Computed values

compound; functional; remark; result; measured
P63/mmc Nb4AlC3 (0001) on a F-43m ZnS (110) substrate; r2SCAN+rVV10 with HSE06 band edges; this method failed a lab check: a barrier's change between two metals on one substrate; "electron barrier 0.851 eV; hole barrier 2.55 eV"; -
4H-SiC–a-Si0.6Y0.4O1.1N0.47 interface; r2SCAN with hybrid band edges; "a learned potential made the glass; this method failed a lab check: barrier for electrons"; electron barrier 1.88 eV; -
Fm-3m Pt (111) on a C2/c Ta2O5 (100) substrate; r2SCAN+rVV10 with HSE06 band edges; this method failed a lab check: a barrier's change between two metals on one substrate; "electron barrier 1.20 eV; hole barrier 3.49 eV"; Pt on Ta2O5: Schottky barrier for electrons 0.7 eV (film, in Pt/Ta2O5/HfO2-x/Ti memristor stack)
P63/mmc Ti3Al (0001) on a P-3m1 CaO2H2 (0001) substrate; r2SCAN+rVV10 with HSE06 band edges; this method failed a lab check: a barrier's change between two metals on one substrate; "electron barrier 1.58 eV; hole barrier 4.56 eV"; -